Computed values

Within DFT-r2SCAN, TiPd [P4/mmm, no. 123] is found to have an optical dielectric constant (real part, 633 nm) of -5.4 and an ε_2 at 633 nm of 15. Within DFT-r2SCAN, Ag5Rh2F12 [C2/m] is found to have an average atomic basin volume of silver from Bader analysis of 18.3 Å^3, an average atomic basin volume of rhodium from Bader analysis of 12.1 Å^3 and an average atomic basin volume of fluorine from Bader analysis of 13.2 Å^3. Within DFT-r2SCAN, YMg3Ag [P21/m, no. 11] is found to have a computed E_g of 0.0 eV. Mg3Hf2 [R-3m, no. 166] was studied in DFT-r2SCAN, where its width of the photon-energy range with hyperbolic dispersion equals 0.00 eV and its ⟨ε_2^inter⟩ (800–2500 nm) equals 64. Within DFT-HSE06, UI2Br4 [P-1, no. 2] is found to have a computed direct gap E_g^dir of 1.77 eV, a computed band gap including spin-orbit coupling of 1.38 eV and a computed minimum direct band gap with spin-orbit coupling of 1.41 eV. C16H11ClOSe [P-1, no. 2] was studied in r2SCAN+rVV10, where its B/G equals 2.28, its speed of sound (longitudinal) equals 3.31 km s⁻¹, its speed of sound (transverse waves) equals 1.74 km s⁻¹, its average sound velocity equals 1.95 km s⁻¹, its Θ_D equals 263 K and its theoretical minimum κ_L equals 0.78 W/m-K. Within DFT-r2SCAN, Rh2Ga [Pnma, no. 62] is found to have an interband part of Im ε(ω) at a photon energy of 3 eV of 14 and an interband part of Im ε(ω) at a photon energy of 5 eV of 6.4. Within r2SCAN+U, La2Co2O7 [I-4, no. 82] is found to have a maximum spin moment within an atomic sphere of 2.37 μ_B and an energy by which the best altermagnetic configuration is favored over the best non-altermagnetic one of -5.5 meV per magnetic atom. Within r2SCAN+U, Cu3Mn3Te2O16 [Cm, no. 8] is found to have a computed band gap of the insulating spin channel of 0.88 eV. La2Cu4ZnGa3 [P-4m2, no. 115] was studied in DFT-r2SCAN, where its average volume per atom equals 18 Å^3/atom. Er2Ni2Pb [Cmmm] was studied in DFT-r2SCAN, where its width of the photon-energy range with hyperbolic dispersion equals 0.00 eV and its ⟨ε_2^inter⟩ (800–2500 nm) equals 30. Ag4GaAl2 [P3m1, no. 156] was studied in DFT-r2SCAN, where its distance between the nearest silver and aluminum atoms equals 2.74 Å and its distance between the nearest silver and gallium atoms equals 2.79 Å.